Compound & Space group & Functional & Average Bader volume of La [Å^3] & Average Bader volume of Au [Å^3] & Average Bader volume of Ge [Å^3] & Average Bader volume of N [Å^3] \\
\hline
La4AuGeN & Cmcm, No. 63 & r2SCAN & 24.6 & 40.6 & 39.6 & 15.0 \\